r2SCAN shifted to the HSE06 gap + SOC gives fassinaite (CO6Pb2S2) a refractive index along the a axis at 589 nm of 2.09, a refractive index for 589 nm light polarised parallel to the b-axis of 2.27 and a nc(589 nm) of 2.23.

r2SCAN shifted to the HSE06 gap + SOC predicts that C6H8I4N4Pb (C2/c) has a principal refractive index at 589 nm (axis inclined 22° to c) of 2.26, a refractive index for 589 nm light polarised parallel to the b-axis of 2.54 and a 589 nm refractive index along an indicatrix axis inclined at 31° to a of 2.60.

r2SCAN+rVV10 shifted to the HSE06 gap predicts that BrSSc (Pmmn) has a refractive index along the a axis at 589 nm of 2.45, a refractive index for 589 nm light polarised parallel to the b-axis of 2.51 and a nc(589 nm) of 2.29.

r2SCAN+rVV10 shifted to the HSE06 gap gives Ag2CdCl6Cs2 (R-3m) a refractive index perpendicular to the c axis at 589 nm of 1.84 and a nc(589 nm) of 1.79.